Computed values

With r2SCAN+rVV10, we obtain for the (001) surface of Hf<sub>3</sub>Ga<sub>2</sub>Ge<sub>2</sub>SiTe (I-4m2, tetragonal) a surface energy of 0.3 J/m2. Calculations on Mn<sub>2</sub>Fe<sub>21</sub>B<sub>6</sub> (Fm-3m, cubic) with r²SCAN (remark: the magnetic order is undecided) yield a net magnetic moment of 1.5 μB/atom. With r²SCAN, we obtain for MoFe<sub>3</sub>B<sub>4</sub> (Pm, monoclinic) a net magnetic moment of 0.9 μB/atom. With r²SCAN, we obtain for Ni<sub>9</sub>Be<sub>2</sub>Ge<sub>4</sub> (I-42m, tetragonal) a volume of 11 Å³/atom.